Computed values

According to r²SCAN+rVV10, rhombohedral Ta4MoSe9S in R3m, no. 160 has a formation energy of -0.92 eV/atom. According to r2SCAN, hexagonal Zr3Co2CuAl3 in P-62m, no. 189 has a bulk modulus of 137 GPa. According to r2SCAN, rhombohedral CaEu2V2O8 in R-3m, no. 166 has an other spins edge below the valence band top of 3.67 eV and an other spins edge above the conduction band bottom of 0.28 eV. At the HSE06 level, MnGa2Br8 in C2/m shows a computed band gap of 3.97 eV. According to HSE06, RaN2 in C2/c has a computed band gap of 0.00 eV. At the r2SCAN level, rhombohedral SrRh6Ga12 in R-3m, no. 166 shows an interband ε2 (0.5 eV) of 70, an interband ε2 (0.75 eV) of 48, an interband ε2 (1 eV) of 30, an interband ε2 (1.25 eV) of 24, an interband ε2 (1.5 eV) of 21 and an interband ε2 (2 eV) of 19. According to r2SCAN, tetragonal BeCN2 in I-4m2, no. 119 has an elastic constant (C11) of 219 GPa, an elastic constant (C12) of 8.1 GPa, an elastic constant (C13) of 83.3 GPa, an elastic constant (C33) of 476 GPa, an elastic constant (C44) of 10.5 GPa and an elastic constant (C66) of 25.3 GPa. At the r2SCAN level, monoclinic Ca4AcO(BO3)3 in Cm, no. 8 shows an energy above hull of 22 meV/atom, a cohesive energy of 6.47 eV/atom, a density of 4.04 g/cm³ and a formation energy with spin-orbit coupling of -3.198 eV/atom.